First-principles data

compound  system  theory  remark  result
gaseous Ru(SiH3)Cl3  -  ωB97X-D3(BJ)  a species has a lower, rearranged form  dipole moment 1.51 D
Cs + La system (two neutral atoms in free space)  lowest electronic state found, positive if the La end is positive  scalar-relativistic r2SCAN  -  dipole moment (0.35 Å apart) -1.04 D; dipole moment (0.4 Å apart) -0.57 D; dipole moment (0.45 Å apart) -0.81 D; dipole moment (0.5 Å apart) 0.82 D; dipole moment (0.6 Å apart) 0.24 D; dipole moment (0.7 Å apart) -0.36 D
gaseous AgEt  -  PBE0-D3(BJ)  -  dipole moment 1.59 D; HOMO energy -5.89 eV; calculated HOMO-LUMO gap 4.08 eV; zero-point energy 167.7 kJ/mol; standard entropy at 298 K 296 J/(mol K); harmonic wavenumber of the strongest infrared band 1138 cm-1
gaseous WHCl(CO)5  -  ωB97X-D3(BJ)  -  dipole moment 2.42 D
Cu + I system (two neutral atoms in free space)  lowest electronic state found, positive if the I end is positive  scalar-relativistic r2SCAN  -  dipole moment (0.3 Å apart) -1.71 D; dipole moment (0.35 Å apart) 0.01 D; dipole moment (0.4 Å apart) -1.28 D; dipole moment (0.45 Å apart) -0.12 D; dipole moment (0.5 Å apart) -0.70 D; dipole moment (0.6 Å apart) -1.35 D
gaseous MoMeF4  name: tetrafluoro(methyl)molybdenum  ωB97M-V without VV10//ωB97X-D3(BJ)  -  dipole moment 1.86 D
gaseous Ta(iPr)Cl4  name: tetrachloro(isopropyl)tantalum  ωB97M-V without VV10//ωB97X-D3(BJ)  -  dipole moment 2.24 D
I + Xe system (two neutral atoms in free space)  lowest electronic state found, positive if the Xe end is positive  scalar-relativistic r2SCAN  -  dipole moment (0.8 Å apart) -0.16 D; dipole moment (0.9 Å apart) 0.26 D; dipole moment (1 Å apart) 0.45 D; dipole moment (1.1 Å apart) 0.71 D; dipole moment (1.2 Å apart) 0.88 D; dipole moment (1.3 Å apart) 0.93 D
gaseous FeCp  name: (cyclopentadienyl)iron  ωB97M-V without VV10//ωB97X-D3(BJ)  a ground state's spin is unsure  dipole moment 0.73 D
gaseous Sn(iPr)(NMe2)2  name: bis(dimethylamido)(isopropyl)tin  ωB97M-V without VV10//ωB97X-D3(BJ)  -  dipole moment 0.53 D
Ti + Ga system (two neutral atoms in free space)  lowest electronic state found, positive if the Ga end is positive  scalar-relativistic r2SCAN  -  dipole moment (1.2 Å apart) -5.86 D; dipole moment (1.3 Å apart) -5.71 D; dipole moment (1.4 Å apart) -5.62 D; dipole moment (1.5 Å apart) -5.57 D; dipole moment (1.6 Å apart) -1.19 D; dipole moment (1.8 Å apart) -1.46 D
gaseous CoCl2(NH3)  name: amminedichlorocobalt  ωB97M-V without VV10//ωB97X-D3(BJ)  -  dipole moment 5.77 D
gaseous WHBr3  -  PBE0-D3(BJ)  -  dipole moment 0.55 D; HOMO energy -6.50 eV; calculated HOMO-LUMO gap 3.45 eV; zero-point energy 23.2 kJ/mol; standard entropy at 298 K 389 J/(mol K); harmonic wavenumber of the strongest infrared band 386 cm-1
gaseous Be(NEt2)2  -  PBE0-D3(BJ)  -  dipole moment 0.17 D; HOMO energy -5.96 eV; calculated HOMO-LUMO gap 5.76 eV; zero-point energy 734.0 kJ/mol; standard entropy at 298 K 510 J/(mol K); harmonic wavenumber of the strongest infrared band 2961 cm-1
gaseous C11H23PSi (SMILES C[Si](C)(C)P1C2CCCC1CCC2)  from the crystal with space group P21/c, 4 formula units per primitive cell  rev-vdW-DF2  -  dipole moment 1.29 D; mean Si-P bond length 2.278 Å; mean Si-C bond length 1.889 Å
gaseous Si(OMe)2  name: dimethoxosilicon  ωB97M-V without VV10//ωB97X-D3(BJ)  -  dipole moment 1.70 D